Task: estimate the r2SCAN+rVV10 result for the etch step (*O)2SiF2 + NH3(g) → (*O)SiF2(NH2) + *OH (NH3 breaking the Si-O back bond; once the site has reacted with 1 HF) on OH-functionalized amorphous SiO$_2$ at 4.1 OH/nm² (at the Si that starts bonded to F at 1.57, F at 1.58, O at 1.59 and O at 1.61 Å, whose 1.59 Å bond breaks, 1.45 nm² cell) (remark: one patch of a glass that a learned potential made; one site of one small amorphous model; other bonds change too; the surface is metastable, as it has a lower form).
Answer: length of the new Si-N bond in the product 1.71 Å and length of the new O-H bond in the product 1.00 Å